Simulation summary

Formula, Symmetry, Case, Theory, Remark, Result
HfTi3Si8, Amm2, (100) plane strained biaxially by -2%, DFT-LDA, -, DOS within ~0.4 eV of E_F 0.268 states/eV per atom
LaMn3Si2, P6/mmm, no spin, WC, -, DOS within ~0.4 eV of E_F 1.568 states/eV per atom
TaWSe4, P-3m1, -, DFT-LDA, -, DOS within ~0.4 eV of E_F 0.339 states/eV per atom
PbSiCSn, Cm, P = 1.5 GPa, r2SCAN meta-GGA, -, DOS within ~0.4 eV of E_F 0.306 states/eV per atom
RuW2NbO8, Cmmm, -, DFT (PBEsol), doubtful, DOS within ~0.4 eV of E_F 0.314 states/eV per atom
Ti3VO8, P-4m2, P = 2.5 GPa, LAK, -, DOS within ~0.4 eV of E_F 0.224 states/eV per atom; spin polarisation near the Fermi level 99.40 %; largest local spin magnetic moment μ_spin 1.046 μ_B
ZrTaCu2, P4mm, -, DFT (PBE), -, DOS within ~0.4 eV of E_F 0.884 states/eV per atom
Mn2GaAlSn2, P4mm, spins alternating (100) planes, DFT (PBE), -, DOS within ~0.4 eV of E_F 0.620 states/eV per atom; largest local spin magnetic moment μ_spin 2.854 μ_B; energy referenced to the solution from a ferromagnetic initial guess 56.48 meV per Mn atom
NdLaCo10, Pmmm, (100) plane strained biaxially by -1.5%, DFT (PBE), -, DOS within ~0.4 eV of E_F 1.740 states/eV per atom; largest local spin magnetic moment μ_spin 2.619 μ_B; strain energy -26.73 meV per atom; average in-plane stress (tensile positive) -3.699 GPa
Ge2SbInTe5, P3m1, P3m1 order with 30% unlike pairs, rVV10, -, "DOS within ~0.4 eV of E_F 0.282 states/eV per atom; E − E(P3m1 order, 20% unlike pairs) -2.397 meV per atom"
Te2SO9, Cmmm, P = 8 GPa, DFT (PBEsol), -, DOS within ~0.4 eV of E_F 0.210 states/eV per atom
Tl-2201 (Tl2Ba2CuO6), I4/mmm, (100) plane strained biaxially by -1.5%, DFT-LDA, doubtful, DOS within ~0.4 eV of E_F 0.155 states/eV per atom
Sn2Si4C3Ge3, Cm, +1.2% biaxial strain in the (010) plane, SCAN, doubtful, DOS within ~0.4 eV of E_F 0.157 states/eV per atom
Y3Ni13B2, P6/mmm, P = 4.5 GPa, DFT (PBEsol), -, DOS within ~0.4 eV of E_F 0.752 states/eV per atom; spin polarisation near the Fermi level -10.51 %; largest local spin magnetic moment μ_spin 0.180 μ_B
Ge7Sn5, R3, -, DFT-LDA, -, DOS within ~0.4 eV of E_F 0.111 states/eV per atom
TiV3O8, C2/m, "+0.75% shear, axes [100] and [010]", DFT-LDA, -, DOS within ~0.4 eV of E_F 0.566 states/eV per atom; spin polarisation near the Fermi level 56.51 %; largest local spin magnetic moment μ_spin 0.872 μ_B
yavapaiite-type BaMoP2O8, -, "(001) in-plane biaxial strain of +2%, no out-of-plane cell relaxation", DFT-LDA, doubtful, DOS within ~0.4 eV of E_F 0.248 states/eV per atom; spin polarisation near the Fermi level 90.33 %
YNi4Al8, I4/mmm, -, DFT (PBE), -, DOS within ~0.4 eV of E_F 0.365 states/eV per atom
Hf2TiN3, C2/m, Immm ordering, DFT-LDA, -, DOS within ~0.4 eV of E_F 0.381 states/eV per atom
Ba2AuInCl8, P4mm, -, PBE+D3, -, DOS within ~0.4 eV of E_F 0.121 states/eV per atom
Hf2Ta3NbC6, Pm, -, r2SCAN+SOC, -, DOS within ~0.4 eV of E_F 0.266 states/eV per atom
LiZn, P4/mmm, -, DFT (PBEsol), -, DOS within ~0.4 eV of E_F 0.308 states/eV per atom; E − E(Fd-3m ordering) 80.55 meV per atom
Mo3ReS8, P-6m2, [11-20] axis strained uniaxially by -1%, GFN1-xTB (tight binding), -, DOS within ~0.4 eV of E_F 0.205 states/eV per atom; strain energy 0.582 meV per atom; axial stress under uniaxial loading (tensile positive) -1.052 GPa
Fe2CoNi, P4/mmm, -, WC, -, DOS within ~0.4 eV of E_F 1.024 states/eV per atom; spin polarisation near the Fermi level -69.38 %; largest local spin magnetic moment μ_spin 2.766 μ_B